Computed values

Formula & Symmetry & System & Method & Remark & Result \\
\hline
reaction Ru(PhEt)(chd)* → Ru(cyclo[C(CHCH3)CHCHCHCHCH])(chd)* + H* on Ru(0001) precovered with 3.8 NH per nm² & - & 1.59 nm² cell, PhEt: ethylbenzene, chd: 1,3-cyclohexadiene & RPBE//rev-vdW-DF2 & any barrier to entering the layer is left out & apparent activation barrier, referenced to the gas-phase reactant 1.74 eV \\
InGaZnO4 (amorphous) & - & In atom (bonded to 5 O; 2.68 Å from the defect) at interstitial H (charge -1; as a hydroxyl; nearest metals Zn at 2.4 Å, Ga at 2.4 Å, Zn at 2.5 Å, In at 2.7 Å and In at 2.8 Å) & r²SCAN & not checked against measurements; a learned potential made the glass; metals trap two of the electrons, and in HSE06 such forms are almost never as stable as charge +1; without the cell's charged background, about 0.2 eV higher per unit of positive charge; with the core hole its sign may differ & ΔEB(In 1s, initial state) with respect to the pristine-film In average 0.08 eV; initial-state In 1s core-level binding energy shift relative to the same atom in the defect-free structure -0.25 eV \\
clean Cu(111) & - & reaction [C2H2O2]H* + RuO4 → [C2H2O2]ORuO2(OH)* at a full inhibitor layer of acetic acid (bound by AcOH → C2H3O2* + ½ H2; 6.7 per nm²), lateral cell area 1.48 nm², under 10 Pa of gas & transition-state theory on rev-vdW-DF2//r2SCAN+rVV10 & not checked against measurements; from a constrained structure, not a true saddle; the adsorbed precursor is ionized, so this holds only at about one per cell; the product can fall back, so it assumes a further step that takes 1 s; with estimated vibrations & log10(r_net / s⁻¹) per site at 150 °C, competing reactions neglected -4.4; log10(r_net / s⁻¹) per site at 250 °C, competing reactions neglected -6.0; log10(r_net / s⁻¹) per site at 350 °C, competing reactions neglected -7.1 \\
the gas-phase dissociation GaMe(tBu) → Ga(tBu) + CH3 & - & - & PBE0-D3(BJ)//ωB97X-D3(BJ) & not checked against measurements & dissociation energy at 0 K 1.50 eV \\
reaction GaCl3(NH3)(g) + e⁻ → GaCl2(NH3)⁺(g) + Cl⁻(g) + e⁻ & - & - & r2SCAN-D4//ωB97X-D3(BJ) & not checked against measurements & thermochemical threshold at 0 K 7.60 eV \\
slab model of the monoclinic ZrO2 (-111) surface (P21/c, free-standing, 5 cation layers) & - & εxx = εyy = -1.5%, clean slab & r2SCAN on r2SCAN+rVV10 geometries & not checked against measurements & surface formation energy (mean of both faces, relative to the equally strained crystal) 1.08 J/m2; energy with respect to strain-free monoclinic bulk (P21/c) 320.0 meV per cation; bulk energy difference ΔE (equally strained parent crystal minus unstrained monoclinic P21/c) 28.4 meV per cation; magnitude of the vacuum-level step across the film 0.00 eV \\
dimer-reconstructed (100) face of Si0.5Ge0.5 with OH bound to each dimer's silicon atom and H to its germanium partner, alternating sides along the row & - & etch step (*Ge)(*GeH)(*Si)Si(OH) + HF(g) + HF(g) → (*Ge)(*GeH)SiF(OH) + *SiH + HF(g) (HF breaking the Si-Si back bond, with a second HF as the proton's relay), central Si, starting bonds to O/Si/Ge/Ge = 1.66/2.36/2.40/2.47 Å, dissociation of the 2.36 Å bond, 1.22 nm² per cell & HSE06-D3(BJ)//r2SCAN+rVV10 with a ωB97M-V cluster correction & r2SCAN+rVV10 missed its lab check on barriers; one random arrangement of the alloy & Ea (from the adsorbed state) 1.75 eV; ETS (relative to separated reactants) 0.43 eV; activation energy of the reverse reaction starting from the adsorbed products 1.84 eV \\
α-quartz SiO2 & P3221 & Sn on Si's site next to interstitial O, charge -2, atom: Si with 5 O at 1.68 to 1.81 Å, 1.8 Å from the defect & HSE06 ΔSCF on r2SCAN geometries & such values missed their lab check; the frozen core may make Si's shifts 10 to 20% too large & Si 2p binding energy shift with respect to the pristine bulk -2.84 eV \\